DFT results

With HSE06, we obtain for a Ga dangling bond (backed by three N) near the interface of Si3N4 on the polar faces of Al0.25Ga0.75N (0.6 Å into the Al0.25Ga0.75N from interface 1, the metal face, (0001), of Al0.25Ga0.75N against Si3N4) (remark: one site in one model; a metastable level; the defect moves or rebonds away from this site; this method failed its lab check on Si and SiC; includes rebonding) a vertical level above valence band of Al0.25Ga0.75N (charge 0 to -1) of 4.16 eV and a mass-weighted displacement ΔQ between the charge states (0/-1) of 6.3 amu^½ Å.
With HSE06 (relaxed in HSE06), we obtain for substitutional F at the O site in a-InGaZnO with In:Ga:Zn = 1:1:4 (first shell of the O site before the defect is introduced: Ga at 1.86 Å, Zn at 2.06 Å, In at 2.09 Å) (remark: a learned potential made the glass; not checked against measurements; one site in one model; may include the glass's own relaxation; includes a lasting rearrangement of the glass) a transition level below conduction band (+1/-1) of -0.99 eV.
With harmonic transition-state theory on RPBE//rev-vdW-DF2, we obtain for the fragmentation of adsorbed AlH(CH3)2 into AlH(CH3) and CH3 adspecies on Al-terminated Al3Ti(110) (remark: no saddle was found on the path) a log10 of the forward rate constant in s⁻¹ (200 °C) of 12.8, a log10 of the forward rate constant in s⁻¹ (300 °C) of 12.9, a log10 of the forward rate constant in s⁻¹ (400 °C) of 13.0, a log10 of the backward rate constant in s⁻¹ (300 °C, per site at unit coverages) of 10.9 and a log10 of the reaction probability per collision from the gas (300 °C) of 0.0.
With transition-state theory on ωB97M(2)//PBE0-D3(BJ), we obtain for the gas-phase reaction AsH2(OH) → AsH + H2O (remark: not checked against measurements; the products need a change of spin) a log10 of the high-pressure rate constant in s⁻¹ (200 °C) of -11.0, a log10 of the high-pressure rate constant in s⁻¹ (300 °C) of -6.7 and a log10 of the high-pressure rate constant in s⁻¹ (400 °C) of -3.6.
With HSE06 ΔSCF on r2SCAN+rVV10 geometries, we obtain for a surface O atom (bonded to 3 In; 0.5 Å below the surface's top heavy atom; one of 6 alike) of pristine bixbyite-type In2O3(111) a core-level O 1s binding energy (from the vacuum level, calibrated to one measured line) of 534.90 eV and a core-level O 1s binding-energy shift (relative to the substrate's own line) of 0.00 eV.
With ωB97X-D3(BJ), we obtain for gaseous ZrCl3(OMe) (name: trichloro(methoxo)zirconium) a zero-point energy of 1.244 eV.
Calculations on cyclo[C(CH)CHCHCHCH]* + O* → cyclo[C(C)CHCHCHCH]* + OH* on Rh(111) with harmonic transition-state theory on rev-vdW-DF2 (remark: this method missed its lab check on barriers) yield a log10 of the forward rate constant in s⁻¹ (200 °C, per site at unit coverages) of 0.0, a log10 of the forward rate constant in s⁻¹ (300 °C, per site at unit coverages) of 2.4, a log10 of the forward rate constant in s⁻¹ (400 °C, per site at unit coverages) of 4.0 and a log10 of the backward rate constant in s⁻¹ (300 °C, per site at unit coverages) of 4.3.
Calculations on a Si dangling bond (backed by three N) near the interface of SiO2 on Si3N4 (model 2) (5.4 angstroms inside the Si3N4 (amorphous) from interface 1) with HISS (remark: one site in one model; the defect moves or rebonds away from this site; the same calculation in HSE06 missed its lab check) yield a transition level above valence band of amorphous Si3N4 (+1/-1) of 2.05 eV.
Calculations on the reaction Ta((CH3)3CN)(N(CH3)2)3* → Ta((CH3)3CN)(CH3NCH2)(N(CH3)2)2* + H* on Al-terminated Al3Ta(110) precovered with 15.1 H per nm² (1.86 nm² cell) with harmonic transition-state theory on rev-vdW-DF2 (remark: this method missed its lab check on clean surfaces' barriers; may be too fast, as any rise to the separated fragments isn't counted) yield a log10 of the forward rate constant in s⁻¹ (200 °C) of -3.9, a log10 of the forward rate constant in s⁻¹ (300 °C) of -1.0, a log10 of the forward rate constant in s⁻¹ (400 °C) of 1.1 and a log10 of the reaction probability per collision from the gas (300 °C, if the layer doesn't block it) of -12.5.
With LAK on r2SCAN geometries, we obtain for an O atom (bonded to 2 Ga and 1 Zn at 1.81 to 1.97 Å) in a-InGaZnO4 obtained at a quenching rate of 270 K ps⁻¹ (pristine, quenched model 8) (remark: such values missed their lab check; a learned potential made the glass) a quadrupole coupling C_Q of ¹⁷O of 4.78 MHz.
Calculations on the reaction Mo(NH2)Br2* → MoBr2* + NH2* on Mo/N-terminated β-Mo2N(001) with RPBE//rev-vdW-DF2 yield an activation barrier from the adsorbed reactant of 0.38 eV.
Calculations on a Ga atom (bonded to 4 O; to 5 O without the defect; 2.51 Å from the defect) at an O vacancy (charge +2; the missing O was bonded to 2 In and 1 Ga; nearest metals Ga at 2.5 Å, In at 2.5 Å, In at 2.6 Å, Ga at 2.7 Å and In at 3.4 Å) in amorphous In-Ga oxide (In:Ga = 1:1) with LAK on r2SCAN geometries (remark: such values missed their lab check; a learned potential made the glass) yield a quadrupole coupling C_Q of ⁷¹Ga of 16.4 MHz.
With r2SCAN+rVV10, we obtain for ClF3 on amorphous Al2O3 with 7.2 OH/nm² (undissociated, 0.90 molecules/nm²) (remark: one small patch, and a learned potential made the glass; the surface is metastable, as it has a lower form; at best metastable, as a reacted form is lower in r2SCAN+rVV10) a shortest bond from adsorbate F to surface Al of 2.12 Å and a largest change in Cl-F bond length on adsorption of 0.195 Å.
With LDA, we obtain for perovskite SrTiO3:Zn,Ta (1 Zn_Ti + 2 Ta_Ti per 8 f.u.) (lowest-energy configuration found, zero stress, space group P1, pseudocubic axes with a ≤ b ≤ c) (remark: not checked against measurements; its symmetry isn't settled; omits the quantum motion that keeps real SrTiO3 non-polar; includes local shifts around the defects) a mean polar displacement of Ti along a of 0.002 Å, a mean polar displacement of Ti along b of 0.003 Å and a mean polar displacement of Ti along c of 0.067 Å.
Calculations on a single Mo adatom at a B step (with a triangular microfacet) of Ir(111) with transition-state theory on r2SCAN+rVV10 (remark: this method missed its lab check on barriers) yield a rate per path of descending the step by a hop (25 °C) of 780 s⁻¹, a rate per path of descending the step by a hop (100 °C) of 68000 s⁻¹, a rate per path of descending the step by a hop (250 °C) of 1.1e+07 s⁻¹ and a rate per path of descending the step by a hop (400 °C) of 1.9e+08 s⁻¹.
Calculations on the gas-phase reaction BMe2(NHtBu) → BMe2(NH2) + Me2C=CH2 with transition-state theory on CCSD(T)//PBE0-D3(BJ) (remark: not checked against measurements) yield a log10 of the high-pressure rate constant in s⁻¹ (200 °C) of -24.1, a log10 of the high-pressure rate constant in s⁻¹ (300 °C) of -17.4 and a log10 of the high-pressure rate constant in s⁻¹ (400 °C) of -12.7.
Calculations on a 4-layer stack of InSe in AbbA BccB CaaC AbbA stacking (stacking written from the bottom layer up, anion sites capitalized, field-effect doping with two symmetric gates, 300 K electronic temperature, no relaxation upon doping) with r2SCAN+rVV10 (remark: not checked against measurements) yield a share of the carriers on layer 1 from the bottom with 0.3×10¹³ electrons per cm² of 0.19, a share of the carriers on layer 2 from the bottom with 0.3×10¹³ electrons per cm² of 0.29, a share of the carriers on layer 3 from the bottom with 0.3×10¹³ electrons per cm² of 0.30, a share of the carriers on layer 4 from the bottom with 0.3×10¹³ electrons per cm² of 0.21, a share of the carriers on layer 1 from the bottom with 1×10¹³ electrons per cm² of 0.20 and a share of the carriers on layer 2 from the bottom with 1×10¹³ electrons per cm² of 0.28.
Calculations on a freestanding NW (wire axis ∥ [110], D = 1.27 nm) of Mo [Im-3m] (periodic cell containing 36 atoms) with r²SCAN yield a share of the bulk's bonds lost in the ideal cut (bonds of up to 3.28 Å) of 22 % and a share of undercoordinated atoms in the ideal cut of 67 %.
Calculations on an O atom (bonded to 3 Ga; 3.05 Å from the defect) at an O vacancy holding two H (charge +2; as one H on metal and a hydroxyl; the missing O was bonded to 4 Ga; nearest metals Ga at 1.8 Å, Ga at 2.1 Å, Ga at 2.2 Å, Ga at 2.4 Å and Ga at 3.3 Å) in Ga2O3 in the amorphous state with LAK on r2SCAN geometries (remark: such values missed their lab check; a learned potential made the glass) yield a quadrupole coupling C_Q of ¹⁷O of 4.81 MHz.
Calculations on the recoil ejection of F from the surface of F/Si(100) at a coverage of 3.4 nm⁻² (substrate initially bare with p(2×2) buckled dimers) (1.18 nm² slab at 0 K, outermost F with 1 bond to substrate Si, launched at 6.846 eV along the outward normal, single run) with r2SCAN molecular dynamics yield a magnetic moment within the F's atomic spheres (at 6.76 fs) of 0.00 μB, a magnetic moment within the F's atomic spheres (at 14.9 fs) of 0.00 μB, a magnetic moment within the F's atomic spheres (at 25.24 fs) of 0.32 μB, a magnetic moment within the F's atomic spheres (at 36.06 fs) of 0.46 μB and a magnetic moment within the F's atomic spheres (at 51.62 fs) of 0.52 μB.
With scalar-relativistic MP2, we obtain for an isolated pair of neutral P and Cl atoms (lowest electronic state found, relative to the separate atoms) (remark: not checked against measurements) an interaction energy (0.15 Å apart) of 9227.1 eV, an interaction energy (0.2 Å apart) of 5322.4 eV, an interaction energy (0.25 Å apart) of 3346.0 eV, an interaction energy (0.3 Å apart) of 2271.9 eV, an interaction energy (0.35 Å apart) of 1652.0 eV and an interaction energy (0.4 Å apart) of 1202.6 eV.
With transition-state theory on rev-vdW-DF2 on r2SCAN+rVV10 geometries, we obtain for H2/SiO2 (single molecule on a pristine free-standing hexagonal bilayer) (remark: not checked against measurements; rough, by a factor of ten or more; no tunnelling) a log10 of the rate of crossing the barrier through the sheet in s⁻¹ (per opening, from the gas at 1 bar, 25 °C) of 3.7 and a log10 of the rate of crossing the barrier through the sheet in s⁻¹ (per opening, from the gas at 1 bar, 400 °C) of 6.4.
Calculations on decomposition of adsorbed Al(C2H5)2I to adsorbed Al(C2H5)I and adsorbed C2H5 on Al-terminated θ-CuAl2(001) with rev-vdW-DF2 (remark: this method missed its lab check) yield an activation barrier from the adsorbed reactant of 0.28 eV and an energy of the transition state relative to the gas-phase reactant of -1.28 eV.
Calculations on a 4-atom Ag cluster on bare TiN(111), ending in Ti (lowest heaped or upright form) with GGA-PBEsol (remark: the program warned about an electronic state; the slab's magnetism may be an artefact) yield a shortest Ag-Ag distance within the cluster of 2.73 Å, a shortest distance to a surface Ti atom of 2.74 Å, a net Bader charge on the cluster of -1.79 e, a net Hirshfeld spin moment on the cluster of 0.0 μB and an adhesion energy against the free cluster frozen in this shape (positive if bound) of 8.05 eV.
Calculations on the N–Al complex (N(O)–Al(Hf)) in monoclinic HfO2 [P2_1/c] (charge +1, spin 1/2, on the O site with 3 Hf at a mean 2.08 Å, about C1 symmetry, nucleus: O with 3 Hf at 2.05 to 2.13 Å, 2.64 Å from the atom with the most spin) with r2SCAN on HSE06 geometries (remark: this charge is never the stable one) yield a net spin on the atom (in its Voronoi cell) of 0.021 electrons.
With CCSD(T)//ωB97X-D3(BJ), we obtain for the gas-phase dissociative electron attachment e⁻ + SiBr(OMe) → SiBr + OCH3⁻ (remark: not checked against measurements) a thermochemical threshold energy at 0 K of 3.24 eV.
Calculations on the fourth transition state in the aqueous cleavage of the Si-O bond of Si(OSiH3)3-OH (a cluster model of SiO2) by HF with H3PO4 (3 further explicit waters, etchant at 1 mol/L, its parts already together, associative path; at this point: Si-O breaks) with B3LYP-D4/C-PCM yield a Si-O distance (bond to the leaving group) of 2.241 Å and a magnitude of the imaginary frequency of 105 cm-1.
Calculations on MeSH adsorbed on bare Ru(0001) (undissociated, 0.99 molecules/nm²) with vdW-DF2 (remark: the same calculation in r2SCAN+rVV10 missed its lab check; at best metastable, as a reacted form is lower in r2SCAN+rVV10) yield an adsorption energy (negative if bound) of -0.84 eV.
Calculations on the reaction Si-O + H2O → Si-OH + H-O of one molecule with one Si-O bond in Al2SiO5 in the amorphous state (arithmetic mean across 3 typical bonds) with r2SCAN+rVV10 (remark: barely checked against measurements; a learned potential made the glass; probably about 0.2 eV too low, to judge by coupled cluster on molecules; the search is unsure in glasses with a metal; at some sites the attacked bond doesn't fully break; at some sites a higher saddle may lie on the way) yield a transition-state energy (relative to the free gas and the empty glass) of 1.32 eV.
With scalar-relativistic ωB97M-V, we obtain for the N + N system (two neutral atoms in free space) (lowest electronic state found, unrestricted calculation) (remark: unlike r2SCAN's) a net number of unpaired spins (0.05 Å apart) of 0.00, a net number of unpaired spins (0.25 Å apart) of 0.00 and a net number of unpaired spins (0.3 Å apart) of 0.00.
Calculations on Ni at the Sc position (Ni(Sc)) in Al7N8Sc [Cm] (ordered compound, μi set to the pure elements) with rev-vdW-DF2 with HSE06 band edges (remark: not checked against measurements) yield a formation energy with Fermi level in mid gap of 4.95 eV and a most stable charge with Fermi level in mid gap of 0.00 e.
With rev-vdW-DF2//r2SCAN+rVV10, we obtain for the reaction HCl(g) → Cl(surface) + 1/2 H2(g) on cubic-phase TaN (100) surface, bare before adsorption, with 2.6 × 10¹⁴ Cl atoms/cm² adsorbed (lateral cell area of 0.77 nm²) (remark: not checked against measurements; the starting surface has a lower form) a mean reaction energy (from zero up to this coverage) of -1.91 eV.